Calculated properties

| Formula | System | Method | Remark | Free-to-bound emission linewidth at 0 K (electron capture in charge state 0) [eV] |
|---|---|---|---|---|
| monoclinic HfO2 | Mo dopant on a Hf site (Mo_Hf), net spin 2 μB at charge 0 and 3 μB at charge -1 | DD-r²SCAN | such values missed their lab check | 0.60 |